{"formula": "BaSnP2O8", "sg": "C2/m", "case": "neutral O interstitial, 36-atom cell, from the pure elements", "xc": "revPBE", "remark": "doubtful: it includes the strain energy of another functional's geometry", "formation energy [eV]": 2.35}
{"formula": "CdAg5In2", "sg": "I4/mmm", "xc": "r2SCAN meta-GGA", "formation energy per atom [eV per atom]": -0.03}
{"formula": "Pt3TeSe5", "case": "two-dimensional (2D) nanosheet", "xc": "r2SCAN meta-GGA", "remark": "doubtful", "EA [eV]": 4.10}
{"formula": "rock-salt TaC", "sg": "Fm-3m", "case": "(110) surface, 9.5 Å film", "xc": "MACE-MPA-0 (machine-learned potential)", "surface energy [J/m^2]": 2.65, "expt.": "TaC (phase not stated): mean surface energy 1.29 J/m² (1373 K)"}